First-principles data

clean (001) surface of silicon with 2×1 periodicity, reaction SiHCl(g) → SiHCl* (addition to dangling bonds; the Si atom bridges the two sites) at the two atoms of one dimer (bare Si and bare Si), cell cross-section 2.36 nm² parallel to the surface
functional: r²SCAN+rVV10
ZPE correction to the reaction energy, separated reactants → product: 0.11 eV